conversion of adsorbed AlH(CH$_{3}$)$_{2}$I and adsorbed ScI$_{2}$ into adsorbed Al(CH$_{3}$)$_{2}$I and adsorbed ScHI$_{2}$ on Al/Sc-terminated Al$_{3}$Sc(111) by harmonic transition-state theory on RPBE//rev-vdW-DF2 (remark: the barrier may be too low, as DFT didn't follow the whole path) -> lg(k$_{rev}$/s⁻¹) at 300 °C, site-normalised, unit coverages 10.8
reaction Ti(CH$_{3}$)F$_{3}$* + H* → TiF$_{3}$* + CH$_{4}$* on Al-terminated γ-TiAl(110) by harmonic transition-state theory on RPBE//rev-vdW-DF2 (remark: may include the slab's own magnetism; a much lower path may exist) -> lg(k$_{rev}$/s⁻¹) at 300 °C, site-normalised, unit coverages 1.7
CHNH_ads → HCN_ads + H_ads on silicon-terminated tetragonal WSi$_{2}$(112) by harmonic transition-state theory on optB88-vdW//rev-vdW-DF2 (remark: the same calculation in rev-vdW-DF2 missed its lab check on barriers; the surface itself rearranges) -> lg(k$_{rev}$/s⁻¹) at 300 °C, site-normalised, unit coverages 2.0
surface reaction HF_ads + O_ads → OH_ads + F_ads on Rh(211) by harmonic transition-state theory on r2SCAN+rVV10//rev-vdW-DF2 (remark: the same calculation in rev-vdW-DF2 missed its lab check on barriers; the slab's lower magnetic state isn't used) -> lg(k$_{rev}$/s⁻¹) at 300 °C, site-normalised, unit coverages 5.8
reaction Al(CH3CH(CH2)CH3)* + H* → Al* + CH3CH(CH3)CH3* on Al-terminated Al3Ta(110) by harmonic transition-state theory on rev-vdW-DF2 (remark: this method missed its lab check on barriers) -> lg(k$_{rev}$/s⁻¹) at 300 °C, site-normalised, unit coverages -4.1
reaction H2* → 2 H* on Ru(0001) precovered with 1.9 PhEt per nm², 1.59 nm² cell, PhEt: ethylbenzene by harmonic transition-state theory on optB88-vdW//rev-vdW-DF2 (remark: the same calculation in rev-vdW-DF2 missed its lab check on clean surfaces' barriers) -> lg(k$_{rev}$/s⁻¹) at 300 °C, site-normalised, unit coverages 6.3, log10 γ (reaction probability per gas-phase collision with the surface, no blocking by the layer, 300 °C) -0.1
Ni(PF$_{3}$)$_{3}$* → Ni(PF$_{3}$)$_{2}$* + PF$_{3}$* reaction on nickel-terminated δ-Ni$_{2}$Si(100) (axes b < a < c) by harmonic transition-state theory on r2SCAN+rVV10//rev-vdW-DF2 (remark: the same calculation in rev-vdW-DF2 missed its lab check on barriers; a reactant or product has no intact minimum) -> lg(k$_{rev}$/s⁻¹) at 300 °C, site-normalised, unit coverages 5.9
reaction Ti(CH3CH(CH3)O)3* → Ti(CH3CH(CH3)O)2* + CH3CH(CH3)O* on Si-terminated C49-TiSi2(021) (axes a < c < b) by harmonic transition-state theory on optB88-vdW//rev-vdW-DF2 (remark: the same calculation in rev-vdW-DF2 missed its lab check on barriers; the surface itself rearranges) -> lg(k$_{rev}$/s⁻¹) at 300 °C, site-normalised, unit coverages 4.3
the reaction PtF2* + H* → PtF* + HF* on Si-terminated PtSi(011) (axes b < a < c) by harmonic transition-state theory on RPBE//rev-vdW-DF2 (remark: only an estimate, as no saddle converged; further bonds break past the saddle) -> lg(k$_{rev}$/s⁻¹) at 300 °C, site-normalised, unit coverages -0.9
decomposition of surface-bound MoOCl$_{4}$ to surface-bound MoOCl$_{3}$ and Cl on Mo(110) with 5.3 coadsorbed O atoms per nm², lateral cell area: 1.12 nm² by harmonic transition-state theory on RPBE//rev-vdW-DF2 (remark: it may split as it lands; the layer rearranges into a higher form than its reference, and a lower one may exist) -> lg(k$_{rev}$/s⁻¹) at 300 °C, site-normalised, unit coverages 6.5
CH$_{3}$CH$_{2}$CH$_{3}$(ads) → CH$_{3}$CH$_{2}$CH$_{2}$(ads) + H(ads) on HfSi(210) (Si termination, b < c < a setting) by harmonic transition-state theory on RPBE//rev-vdW-DF2 -> lg(k$_{rev}$/s⁻¹) at 300 °C, site-normalised, unit coverages 9.5, log10 of the fraction of gas-phase collisions with the surface that lead to reaction at 300 °C -15.1
reaction H2* → 2 H* on Al-terminated θ-CuAl2(001) precovered with 15.7 Al per nm², lateral cell area: 1.46 nm² by harmonic transition-state theory on rev-vdW-DF2 (remark: this method missed its lab check on clean surfaces' barriers; the surface itself rearranges) -> lg(k$_{rev}$/s⁻¹) at 300 °C, site-normalised, unit coverages 6.0, log10 of the fraction of gas-phase collisions with the surface that lead to reaction at 300 °C -6.9
Si$_{3}$H$_{8}$(ads) → SiH$_{3}$SiH$_{2}$(ads) + SiH$_{3}$(ads) on CoSi$_{2}$(111) with Si termination by harmonic transition-state theory on r2SCAN+rVV10//rev-vdW-DF2 (remark: the same calculation in rev-vdW-DF2 missed its lab check on barriers; a bond is so stretched that an adsorbate may be little more than its pieces) -> lg(k$_{rev}$/s⁻¹) at 300 °C, site-normalised, unit coverages -14.2
Si$_{2}$H$_{6}$* + I* → SiH$_{3}$SiH$_{2}$* + HI* on Cu(111) by harmonic transition-state theory on rev-vdW-DF2 (remark: this method missed its lab check on barriers; close to its periodic image, so may depend on the cell's size; only an estimate, as no saddle converged) -> lg(k$_{rev}$/s⁻¹) at 300 °C, site-normalised, unit coverages 11.5
elementary step SiH$_{3}$OC(CH$_{3}$)(CHC(CH$_{3}$)(O))* → SiH$_{2}$OC(CH$_{3}$)(CHC(CH$_{3}$)(O))* + H* over the Co(0001) slab by harmonic transition-state theory on r2SCAN+rVV10//rev-vdW-DF2 (remark: the same calculation in rev-vdW-DF2 missed its lab check on barriers; the path may rise further; it probably has a faster way to split; only an estimate, as no saddle converged; further bonds break past the saddle) -> lg(k$_{rev}$/s⁻¹) at 300 °C, site-normalised, unit coverages -9.6, log10 of the fraction of gas-phase collisions with the surface that lead to reaction at 300 °C 0.0
IrH(PF$_{3}$)$_{4}$* → IrH(PF$_{3}$)$_{3}$* + PF$_{3}$* on Si-terminated IrSi(011) (b < a < c) by harmonic transition-state theory on RPBE//rev-vdW-DF2 (remark: no saddle, as the path falls straight to the products) -> lg(k$_{rev}$/s⁻¹) at 300 °C, site-normalised, unit coverages -9.3, log10 of the fraction of gas-phase collisions with the surface that lead to reaction at 300 °C -18.6
Ir(CO)$_{4}$(a) → Ir(CO)$_{3}$(a) + CO(a) on the iridium (111) surface by harmonic transition-state theory on optB88-vdW//rev-vdW-DF2 (remark: the same calculation in rev-vdW-DF2 missed its lab check on barriers) -> lg(k$_{rev}$/s⁻¹) at 300 °C, site-normalised, unit coverages 4.6
cleavage of a bond to Cl in SiClN(C(CH$_{3}$)(NCH$_{3}$))(CH$_{3}$)* forming SiN(C(CH$_{3}$)(NCH$_{3}$))(CH$_{3}$)* and Cl* on CsCl-type RuSi(110) terminated by a mixed Ru/Si layer by harmonic transition-state theory on RPBE//rev-vdW-DF2 (remark: the surface itself rearranges; a lower minimum than the products' lies just after the saddle) -> lg(k$_{rev}$/s⁻¹) at 300 °C, site-normalised, unit coverages 12.4
surface reaction SiH$_{2}$Cl$_{2}$(ads) → SiH$_{2}$Cl(ads) + Cl(ads) on Ni/Si-terminated NiSi(111) with 2.6 Si adatoms per nm², lateral cell area: 1.16 nm² by harmonic transition-state theory on RPBE//rev-vdW-DF2 -> lg(k$_{rev}$/s⁻¹) at 300 °C, site-normalised, unit coverages -2.0, log10 of the fraction of gas-phase collisions with the surface that lead to reaction at 300 °C -14.1
the reaction Al(C2H5)3* + RuF5* → Al(C2H5)3F* + RuF4* on Al-terminated RuAl(100) by harmonic transition-state theory on rev-vdW-DF2 (remark: this method missed its lab check on barriers; only an estimate, as no saddle converged; further bonds break past the saddle) -> lg(k$_{rev}$/s⁻¹) at 300 °C, site-normalised, unit coverages -7.0
Si$_{2}$H$_{6}$(ads) → SiH$_{3}$SiH$_{2}$(ads) + H(ads) on TiSi(210) (Si termination, b < c < a setting) by harmonic transition-state theory on r2SCAN+rVV10//rev-vdW-DF2 (remark: the same calculation in rev-vdW-DF2 missed its lab check on barriers; the barrier may be far too high, as the path may not begin at the reactant's lowest pose) -> lg(k$_{rev}$/s⁻¹) at 300 °C, site-normalised, unit coverages 6.0, log10 of the fraction of gas-phase collisions with the surface that lead to reaction at 300 °C 0.0
the reaction (Cp)* → cyclo[CCHCHCHCH]* + H* on Si-terminated tetragonal MoSi2(112) by harmonic transition-state theory on optB88-vdW//rev-vdW-DF2 (remark: the same calculation in rev-vdW-DF2 missed its lab check on barriers) -> lg(k$_{rev}$/s⁻¹) at 300 °C, site-normalised, unit coverages 0.4
Al(CH$_{3}$CH(CH$_{2}$)CH$_{3}$)3Cl* → Al(CH$_{3}$CH(CH$_{2}$)CH$_{3}$)3* + Cl* on the Al/Ir-terminated IrAl(110) surface by harmonic transition-state theory on r2SCAN+rVV10//rev-vdW-DF2 (remark: the same calculation in rev-vdW-DF2 missed its lab check on barriers; the barrier may be far too high, as the path may not begin at the reactant's lowest pose; only an estimate, as no saddle converged) -> lg(k$_{rev}$/s⁻¹) at 300 °C, site-normalised, unit coverages 3.8
the reaction Al(Me-amd)(C2H5)2* → Al(C2H5)2* + Me-amd* on Al/Co-terminated CoAl(110), Me-amd: N,N'-dimethylacetamidinate by harmonic transition-state theory on RPBE//rev-vdW-DF2 -> lg(k$_{rev}$/s⁻¹) at 300 °C, site-normalised, unit coverages 8.2, log10 of the fraction of gas-phase collisions with the surface that lead to reaction at 300 °C -11.7
MoO(NH$_{3}$)Cl$_{4}$(ad) → MoO(HCl)(NH$_{2}$)Cl$_{3}$(ad) step on the Mo/N termination of β-Mo$_{2}$N(001) by harmonic transition-state theory on rev-vdW-DF2 (remark: this method missed its lab check on barriers; a lower minimum than the products' lies just after the saddle) -> log10 of the reverse rate constant in s⁻¹ at 300 °C 11.3
the reaction Al(acac)I2* → Al(acac)I* + I* on Al/Rh-terminated RhAl(110), acac: acetylacetonate by harmonic transition-state theory on RPBE//rev-vdW-DF2 (remark: a pose with a barely broken bond is lower; the barrier may be too low, as DFT didn't follow the whole path) -> lg(k$_{rev}$/s⁻¹) at 300 °C, site-normalised, unit coverages 12.1
Nb(CH$_{3}$O)$_{4}$(ads) → Nb(CH$_{3}$O)$_{3}$(ads) + CH$_{3}$O(ads) on NbSi$_{2}$(10$\bar{1}$2) with Si termination by harmonic transition-state theory on optB88-vdW//rev-vdW-DF2 (remark: the same calculation in rev-vdW-DF2 missed its lab check on barriers; no saddle was found on the path) -> lg(k$_{rev}$/s⁻¹) at 300 °C, site-normalised, unit coverages 8.2
the reaction Ti(CH2)(CH3)* → Ti(CH3)* + CH2* on Al-terminated Al3Ti(110) by harmonic transition-state theory on r2SCAN+rVV10//rev-vdW-DF2 (remark: the same calculation in rev-vdW-DF2 missed its lab check on barriers; the saddle has no imaginary mode on a rigid slab) -> lg(k$_{rev}$/s⁻¹) at 300 °C, site-normalised, unit coverages 8.4
the reaction AlI3* + NiCl2* → AlClI3* + NiCl* on Al/Ni-terminated NiAl(110) by harmonic transition-state theory on optB88-vdW//rev-vdW-DF2 (remark: the same calculation in rev-vdW-DF2 missed its lab check on barriers; an adsorbate has partly split; close to its periodic image, so may depend on the cell's size; only an estimate, as no saddle converged; further bonds break past the saddle) -> lg(k$_{rev}$/s⁻¹) at 300 °C, site-normalised, unit coverages 6.7
reaction Ni(tmeda)* + O* → Ni(CH3N(CH3)CH2CHN(CH3)CH3)* + OH* on Ni(111), tmeda: tetramethylethylenediamine by harmonic transition-state theory on rev-vdW-DF2 (remark: this method missed its lab check on barriers) -> lg(k$_{rev}$/s⁻¹) at 300 °C, site-normalised, unit coverages 3.6